{"compound": "MgZnPbSnS4", "space_group": "P2/m", "method": "DFT (LDA)", "remark": "doubtful: it includes the strain energy of another functional's geometry", "energy of mixing from Mg2PbSnS4 and Zn2PbSnS4 in the P2/m structure [meV/atom]": 6.722}